{"compound": "amorphous InGaZnO4 of low density (4.75 g/cm³)", "system": "O atom (bonded to 2 In and 1 Ga; to 1 In, 1 Ga and 1 Zn without the defect; 2.96 Å from the defect) at interstitial H (charge -1; as H on metal; nearest metals Ga at 1.5 Å and In at 3.3 Å)", "method": "r²SCAN", "remark": "such values missed their lab check; a learned potential made the glass; usually not the lowest form at this charge", "quadrupole coupling C_Q of ¹⁷O [MHz]": 3.64, "field-gradient asymmetry η": 0.83}